DFT results

t-Hf0.5Zr0.5O2 (110) slab in vacuum (P42/nmc, 6 cation layers), indexed on a 3.6 × 3.6 × 5.2 Å cell, Hf and Zr in alternate planes, 2×1 cell, bare, held to its symmetry
functional: r2SCAN+rVV10
remark: not checked against measurements; keeps its phase only while its symmetry is held; the k-mesh can miss a band edge
E_vac − E_CBM(bulk) averaged over both faces: 3.36 eV

a free-standing (100) film of 6 cation layers cut from antipolar orthorhombic (Pbca) HfO2, indexed on a 10.0 × 5.2 × 5.0 Å cell, with 1 HCl taken up on each face per 26 Å² cell
functional: HSE06 on r2SCAN+rVV10 geometries
remark: not checked against measurements; sensitive to the arrangement of H; the k-mesh can miss a band edge
E_vac − E_CBM(bulk) averaged over both faces: 3.36 eV

cubic MgO (100) slab model (rock salt, Fm-3m, 4 cation layers, no substrate), bare surfaces
functional: HSE06 on r2SCAN+rVV10 geometries
remark: not checked against measurements; the k-mesh can miss a band edge
E_vac − E_CBM(bulk) averaged over both faces: -0.57 eV

free-standing (01-11) film of 2 cation layers cut from hexagonal (P-3m1) La2O3, hkl relative to a 3.9 Å × 3.9 Å × 6.1 Å cell, unpassivated
functional: r2SCAN+rVV10
remark: not checked against measurements; the k-mesh can miss a band edge
E_vac − E_CBM(bulk) averaged over both faces: 0.96 eV

M-phase (P21/c) ZrO2 (010) film with 2 layers of metal ions and vacuum on both sides, bare surfaces
functional: HSE06 on r2SCAN+rVV10 geometries
remark: not checked against measurements; it may have no barrier to the lower form; only metastable; the k-mesh can miss a band edge
electron affinity Eea of the termination with the higher vacuum energy, using the bulk conduction band edge: 3.10 eV
bulk-referenced electron affinity (lower-vacuum-level side): 3.09 eV

free-standing TiO2(001) thin film (rutile, P42/mnm, 3 cation layers), unpassivated, symmetry enforced
functional: one-shot HSE06 on r2SCAN+rVV10 orbitals and geometries
remark: not checked against measurements; one-shot gaps come out too wide in this compound; keeps its phase only while its symmetry is held; the k-mesh can miss a band edge
electron affinity referenced to the mean vacuum level of the two surfaces: 2.94 eV
calculated bandgap energy (counting any surface states): 3.44 eV

free-standing wurtzite (P6_3mc) AlN(10-10) slab with 6 cation layers, 2×1 lateral supercell (A = 31 Å²), top and bottom surfaces each carrying 1 H2O
functional: r2SCAN+rVV10
remark: not checked against measurements; sensitive to the arrangement of H; the k-mesh can miss a band edge
E_vac − E_CBM(bulk) averaged over both faces: -0.17 eV

a free-standing (100) film of 3 cation layers cut from rutile (P42/mnm) SnO2, bare
functional: r2SCAN+rVV10
remark: not checked against measurements; the k-mesh can miss a band edge
E_vac − E_CBM(bulk) averaged over both faces: 6.50 eV